Computed values

Task: estimate the r²SCAN+rVV10 result for a Sc atom (bonded to 15 C) of gaseous tris(cyclopentadienyl)scandium (ScCp3) (single molecule in vacuum).
Answer: shortest bond length Sc-C 2.52 Å and longest bond length Sc-C 2.65 Å

Q: What does r²SCAN molecular dynamics give for one impact of a neutral 14.3 eV Xe atom on clean Pt(111) (incident angle 45° (0° = normal), undeflected path 0.94 Å from one Pt and 1.90 Å from a second, both in the top layer, sample at 0 K, depths referenced to the topmost host atom, negative outward) (remark: one trajectory, not a mean)?
A: The kinetic energy of the slab (at 90.4 fs) is 1.10 eV, the kinetic energy of the slab (at 101.5 fs) is 2.50 eV, the kinetic energy of the slab (at 130.6 fs) is 3.61 eV, the kinetic energy of the slab (at 170.1 fs) is 3.42 eV, the kinetic energy of the slab (at 228.3 fs) is 1.87 eV and the kinetic energy of the slab (at 267.2 fs) is 1.84 eV.

Task: estimate the HSE06 on r²SCAN geometries result for an In atom (bonded to 4 O; to 5 O without the defect; 2.19 Å from the defect) at an O vacancy (charge 0; the missing O was bonded to 1 In, 1 Ga and 2 Zn; nearest metals Ga at 1.6 Å, Zn at 1.8 Å, In at 2.2 Å, Zn at 2.6 Å and Ga at 3.5 Å) in amorphous InGaZnO4 with a low mass density of 5.53 g cm⁻³ (remark: such values missed their lab check, which had only other elements; a learned potential made the glass).
Answer: quadrupole coupling C_Q of ¹¹⁵In -181 MHz

Q: What does LAK give for GePtSc (space group Pnma, No. 62) (r2SCAN-relaxed structure, b < a < c)?
A: The mean Fermi velocity is 5.79 ×10⁵ m/s.

Task: estimate the r²SCAN on HSE06 geometries result for a Mg atom occupying a Hf lattice site adjacent to the O vacancy in monoclinic hafnium(IV) oxide (space group P21/c, No. 14) (charge -1, spin 1/2, on the O site with 3 Hf at a mean 2.08 Å, about C1 symmetry, nucleus: Mg with 6 O at 2.03 to 2.33 Å, part of the defect, 4.15 Å from the atom with the most spin).
Answer: quadrupole coupling eQVzz/h of ²⁵Mg 7.83 MHz and net spin on the atom (in its Voronoi cell) 0.064 electrons

Task: estimate the RPBE//r²SCAN+rVV10 result for the etch step (*Si)2(*SiH)GeF + HF(g) + H2O(g) → (*Si)(*SiH)GeF2 + *SiH + H2O(g) (HF breaking the Ge-Si back bond, with H2O as the proton's relay; Ge in place of the reacting Si atom) on Si(100) 2×1 with both atoms of every dimer bearing one H (lateral cell area of 1.18 nm²) (remark: r2SCAN+rVV10 missed its lab check on barriers).
Answer: activation barrier (from the adsorbed state) 2.05 eV, transition-state energy (relative to the separated reactants) 1.67 eV and reverse barrier (from the adsorbed products) 1.27 eV

Task: estimate the r²SCAN+rVV10 with PBEsol's Born charges and ε∞ result for perovskite SrTiO3 with 1 substitutional Ti_Sr and 1 V_Sr in 8 formula units (most stable configuration found, fully relaxed, P1 symmetry, pseudocubic a ≤ b ≤ c, clamped single-domain values at 0 K) (remark: this method missed its lab check; functionals give different space groups; seems to include a switch that may be irreversible; the cell is polar, so this may be a frozen ferroelectric's response; omits the quantum motion that keeps real SrTiO3 non-polar).
Answer: permittivity between fields of ±1 MV/cm (along a) 88.2, polarization induced by 1 MV/cm (along a, in the stiffer sense) 5.13 μC/cm², energy density stored at 1 MV/cm (along a, in the stiffer sense) 2.28 J/cm³, polarization induced by 1 MV/cm (along a, in the softer sense) 10.30 μC/cm² and energy density stored at 1 MV/cm (along a, in the softer sense) 2.71 J/cm³

Q: What does r2SCAN give for a Ga atom (neighbours O at 1.82, 1.83, 1.88 and 1.91 Å; H at 2.19 Å; nearest metal Ga at 3.06 Å; 2.19 Å from the defect) at interstitial H (charge 0; as H on metal; nearest metals Zn at 1.8 Å, Ga at 2.2 Å, In at 2.5 Å, Ga at 3.2 Å and Ga at 3.4 Å) in amorphous In-Ga-Zn-O (In:Ga:Zn = 2:3:1) (remark: a learned potential made the glass; the structure isn't a minimum in HSE06; this method's Ga and In couplings were 30 to 70% too small in two measured radicals; the isotropic part lacks core polarization; this form is never the stable one in HSE06)?
A: The isotropic ⁶⁹Ga hyperfine coupling is -71.5 MHz, the principal ⁶⁹Ga hyperfine value (smallest in size) is -63.1 MHz, the principal ⁶⁹Ga hyperfine value (middle in size) is -74.7 MHz and the principal ⁶⁹Ga hyperfine value (largest in size) is -76.7 MHz.

Q: What does HISS give for interstitial H near the interface of HfO2/SiO2 on Si0.75Ge0.25(001) strained to Si (0.7 Å into the amorphous SiO2 from interface 4, the lower (001) face of Si0.75Ge0.25 against SiO2, bonded to 1 O at charge +1, bonded to 1 Si at charge -1) (remark: one site in one model; one charge is only metastable; the defect moves or rebonds away from this site; its depth differs with its charge; the same calculation in HSE06 missed its lab check)?
A: The transition level above valence band of Si0.75Ge0.25 (+1/0) is 1.40 eV.

Task: estimate the HSE06 on r²SCAN geometries result for a Zn atom (neighbours O at 1.90, 1.95 and 1.99 Å; nearest metal Zn at 2.67 Å; 1.75 Å from the defect) with the most spin in its sphere at an O vacancy (charge +1; the missing O was bonded to 4 Zn; nearest metals Zn at 1.7 Å, Zn at 1.7 Å, Zn at 2.2 Å, Zn at 3.2 Å and Zn at 3.3 Å) in a-GaZnO (Ga:Zn = 1:2) (remark: not checked against measurements; a learned potential made the glass; the structure isn't a minimum in HSE06; the isotropic part lacks core polarization; this form is never the stable one in HSE06).
Answer: isotropic ⁶⁷Zn hyperfine coupling 304 MHz, principal ⁶⁷Zn hyperfine value (smallest in size) 290 MHz, principal ⁶⁷Zn hyperfine value (middle in size) 293 MHz and principal ⁶⁷Zn hyperfine value (largest in size) 329 MHz

Q: What does ωB97M-V//ωB97X-D3(BJ) give for cleavage of free MoF3Cl3⁺ into MoF2Cl3 and F with the charge retained on the F fragment (remark: not checked against measurements)?
A: The dissociation energy at 0 K is 9.56 eV.

Task: estimate the ωB97M-V//ωB97X-D3(BJ) result for the gas-phase dissociative ionization e⁻ + LaCl3(SMe2) → LaCl2(SMe2)⁺ + Cl + 2 e⁻ (remark: not checked against measurements).
Answer: thermochemical threshold energy at 0 K 10.65 eV

Q: What does rev-vdW-DF2 give for dissociation of adsorbed cyclo[CH(SiCl3)CHCHCHCH] into cyclo[CH(SiCl2)CHCHCHCH]* and Cl* on Co/Si-terminated CoSi2(110) (remark: not checked against measurements)?
A: The reaction energy (each species adsorbed separately) is -0.81 eV.

Task: estimate the CCSD(T)//PBE0-D3(BJ) result for the gas-phase reaction Rh(iPr-amd)(chd) + NH3 → Rh(NH2)(chd) + HiPr-amd (chd: 1,3-cyclohexadiene, iPr-amd: N,N'-diisopropylacetamidinato) (remark: not checked against measurements).
Answer: reaction enthalpy at 298 K 120.0 kJ/mol

Q: What does ωB97X-D3(BJ) give for an intermediate of the gas-phase oxidative addition RhCl3 + H2 → RhH2Cl3 (singlet, with both the old and the new bonds) (remark: a ground state's spin is unsure)?
A: The entropy at 298 K and 1 bar relative to the separated reactants is -109.0 J/(mol K).

Q: What does r²SCAN+rVV10 give for monoclinic (P21/c) ZrO2 with Mg on 9.38% of the cation sites and compensating vacancies on 4.69% of the O sites (stress-free, one quasi-random Zr29Mg3O61 cell) (remark: not checked against measurements)?
A: The shortest edge of the pseudocubic cell is 5.146 Å, the middle edge of the pseudocubic cell is 5.180 Å and the longest edge of the pseudocubic cell is 5.296 Å.

Q: What does r²SCAN + SOC give for Rh3Te2 (space group Cmcm, No. 63) (DFT-r2SCAN optimised structure, a0 < c0 < b0)?
A: The ballistic conductance per area (across the (001) plane) is 0.344 ×10¹⁵ S/m², the ballistic conductance per area (across the (100) plane) is 0.606 ×10¹⁵ S/m², the ballistic conductance per area (across the (010) plane) is 0.357 ×10¹⁵ S/m², the ballistic conductance per area (across the (110) plane) is 0.586 ×10¹⁵ S/m², the ballistic conductance per area (across the (101) plane) is 0.558 ×10¹⁵ S/m² and the ballistic conductance per area (across the (011) plane) is 0.344 ×10¹⁵ S/m².

Task: estimate the HSE06-D3(BJ)//r²SCAN+rVV10 with a ωB97M-V cluster correction result for the etch step (*O)3SiF + HF(g) + HF(g) → (*O)2SiF2 + *OH + HF(g) (HF breaking the Si-O back bond, with a second HF as the proton's relay) on α-cristobalite SiO2(101) with 4.9 F per nm² (1.63 nm² cell) (remark: r2SCAN+rVV10 missed its lab check on barriers).
Answer: activation barrier (from the adsorbed state) 1.07 eV, transition-state energy (relative to the separated reactants) 0.49 eV and reverse barrier (from the adsorbed products) 0.66 eV

Q: What does PBEsol + non-self-consistent spin-orbit coupling on rescaled r²SCAN geometries give for a free-standing 1.64 nm diameter [100] nanowire of TaAs (space group I41md) (42 atoms per repeat, as Ta21As21, 300 K, current along the wire) (remark: not checked against measurements; partly reconstructed from the ideal cut; functionals differ widely on its moments; its moments gain little, and may vanish with more k-points; the k-mesh may miscount a channel)?
A: The ballistic conductance (Fermi level shifted by -0.2 eV) is 4.48 G₀, the ballistic conductance (Fermi level shifted by -0.1 eV) is 4.68 G₀, the ballistic conductance (Fermi level shifted by +0.1 eV) is 3.51 G₀ and the ballistic conductance (Fermi level shifted by +0.2 eV) is 4.23 G₀.

Q: What does transition-state theory on optB88-vdW//r²SCAN+rVV10 give for bis(ethylbenzene)molybdenum adsorbed on a full inhibitor layer of pyridine (bound by pyridine → C5H4N* + ½ H2; 4.7 per nm²) on clean W(110) (1.48 nm² supercell, gas pressure 10 Pa) (remark: not checked against measurements; a structure isn't fully relaxed; with estimated vibrations)?
A: The log10 of the equilibrium fractional coverage by the intact molecule, ignoring reactions (250 °C) is -6.3.

Q: What does B3LYP-D4/C-PCM give for the third transition state in the aqueous cleavage of the In-As bond of In(OH)2(H2O)-AsH2 (a cluster model of InAs) by acetic acid (3 further explicit waters, etchant at 1 mol/L, a path on which the metal first binds the new group; at this point: In-O breaks)?
A: The In-As distance (bond to the leaving group) is 2.739 Å and the magnitude of the imaginary frequency is 58 cm-1.

Task: estimate the ωB97X-D3(BJ) result for gaseous CdF2⁺ (doublet, cation of: cadmium difluoride).
Answer: harmonic wavenumber (mode 1 of 4 in ascending order) 58 cm-1, harmonic wavenumber (mode 2 of 4 in ascending order) 59 cm-1, harmonic wavenumber (mode 3 of 4 in ascending order) 207 cm-1 and harmonic wavenumber (mode 4 of 4 in ascending order) 640 cm-1

Task: estimate the RPBE result for the interface between bcc Mo(110) and CsCl-structured RuSi(110) (written bottom/top, 11:6 surface unit cells matched, mismatch strain up to 1.8%, each crystal twisted by 9° from the previous one (close-packed rows)) (remark: the same calculation in r2SCAN missed its lab check; an idealized interface).
Answer: work of adhesion (between the lower Mo and the upper RuSi) 3.31 J/m²

Task: estimate the r2SCAN result for polar orthorhombic (Pca21) HfO2 with La on 6.25% of the cation sites and W on 3.12% of the cation sites (stress-free, one quasi-random Hf29La2WO64 cell, uniform polarization reversal with the polar and spacer layers swapping roles) (remark: not checked against measurements).
Answer: energy of the reversed state relative to the start, with the dopants left in place 3.4 meV per formula unit and spontaneous polarization (half the charge switched along c) 49.8 μC/cm²

Q: What does LAK on r²SCAN geometries give for a Ga atom (bonded to 4 O; 3.66 Å from the defect) at an O vacancy holding two H (charge +2; as one H on metal and a hydroxyl; the missing O was bonded to 2 Ga and 1 Zn; nearest metals Ga at 1.9 Å, Ga at 2.0 Å, Zn at 2.9 Å, Ga at 3.3 Å and Ga at 3.3 Å) in amorphous In-Ga-Zn oxide (In:Ga:Zn = 1:3:2) (remark: such values missed their lab check; a learned potential made the glass)?
A: The quadrupole coupling C_Q of ⁷¹Ga is -14.0 MHz.

Q: What does r²SCAN+rVV10//rev-vdW-DF2 give for SiN(CH3)2* dissociation to N(CH3)2* and Si* on CoSi(100) with mixed Co/Si termination (remark: not checked against measurements; the slab's lower magnetic state isn't used)?
A: The reaction energy (each species adsorbed separately) is -0.23 eV.

Q: What does optB88-vdW//rev-vdW-DF2 give for the reaction cyclo[C(CHCH3)CCHCHCH]* → cyclo[C(CCH3)CCHCHCH]* + H* on Ni/Si-terminated NiSi(111) (remark: not checked against measurements)?
A: The reaction energy (each species adsorbed separately) is 0.14 eV.

Q: What does LDA give for the perovskite compound CaTiO3 ((001) film at -2% biaxial strain, space group Pm, pseudocubic axes a ≤ b, single domain at 0 K and fixed strain) (remark: the same calculation in r2SCAN+rVV10 missed its lab check; seems to include a switch that may be irreversible; the cell is polar, so this may be a frozen ferroelectric's response; r2SCAN+rVV10 missed a lab check of how strain shifts anatase's soft mode; r2SCAN+rVV10 overestimates undoped CaTiO3's permittivity)?
A: The polarization induced by 1 MV/cm (normal to the film, in the softer sense) is 37.09 μC/cm² and the energy density stored at 1 MV/cm (normal to the film, in the softer sense) is 3.42 J/cm³.

Q: What does optB88-vdW//rev-vdW-DF2 give for AlBr* dissociation to Al* and Br* on Al-terminated Al3Ta(110) (remark: the same calculation in rev-vdW-DF2 missed its lab check; the saddle is mainly another motion than the bond's breaking)?
A: The energy of the transition state relative to the gas-phase reactant is -1.35 eV.

Q: What does RPBE//rev-vdW-DF2 give for the reaction Mo((CH3)3CN)2* → Mo(CH3C(CH2)(CH3)N)((CH3)3CN)* + H* on Si-terminated hexagonal MoSi2(10-11)?
A: The activation barrier from the adsorbed reactant is 1.47 eV.

Task: estimate the B2GP-PLYP-D3(BJ)//ωB97X-D3(BJ) result for the gas-phase ion-pair formation e⁻ + SiEt → Si⁻ + C2H5⁺ + e⁻ (remark: not checked against measurements).
Answer: thermochemical threshold energy at 0 K 9.57 eV

Q: What does PBEsol give for Si_Hf in the Ti3AlC(001)–m-HfO2(001)–Ti3AlC(001) capacitor stack (2.9 Å from the electrode surface plane at interface 1, coordinated by 6 O, 7.5×10¹³ cm⁻²) (remark: one site in one model; not checked against measurements)?
A: The formation energy at the electrode's Fermi level (against Si and hcp Hf) is 2.78 eV.